(110)-oriented SrRh2SiGe surface in P4/nmm, #129, 6.3 Å film
functional: PET-OMat-S (machine-learned potential)
surface energy per unit area: 0.98 J/m^2

ScCoP in Pnma, #62
functional: LDA
D(E) averaged from about 0.4 eV below to about 0.4 eV above E_F: 0.707 states/eV per atom

Sc5GeTe5 in C2/m, (100) surface, 6.0 Å film
functional: r²SCAN
vacuum work function: 4.10 eV

Rb2TiBr6 in Fm-3m, #225, point defect In_Ti, 1 in 4
functional: MACE-MPA-0 (machine-learned potential)
substitutional energy: 2.66 eV